At the MACE-MPA-0 (machine-learned potential) level, silver niobium sulfide (AgNbS₃) in R3̄ (R3 chemical order, 38% hetero-pairs) shows a formation energy per atom of -0.53 eV atom⁻¹.